Formula  Space group  Case  Method  Remark  Result
TlO(OH)  R3m  (11-20) surface  r2SCAN+rVV10  -  ionisation energy 6.29 eV
Sr3Ca2As2Te2  R-3m  -  r2SCAN+rVV10  -  E_form -1.68 eV/atom
Al4BaO7  #31  -  r2SCAN  -  G 40 GPa; E-modulus 93 GPa
cobalt(III) oxyfluoride  #31  (011) facet  r2SCAN+U  may be polar  γ_surf 0.89 J/m2